Computed values

gaseous SnBr2, name: tin dibromide / binary-encounter-Bethe (BEB) theory on G0W0 levels//ωB97X-D3(BJ) (remark: this method missed its lab check) / peak total electron-impact ionization cross section: 13.4 Å²
hexagonal La2O3 (space group P-3m1, no. 164), Cr-for-La substitution, charge +1, spin 1, about C3v symmetry, nucleus: La with 7 O at 2.33 to 2.69 Å, 3.38 Å from the atom with the most spin, mean of 3 alike / DD-PBE0 on HSE06 geometries (remark: hardly checked against measurements for such a metal; the isotropic part lacks core polarization) / isotropic ¹³⁹La hyperfine coupling a: 19.8 MHz / axial ¹³⁹La hyperfine coupling b (A∥ = a + 2b): 1.37 MHz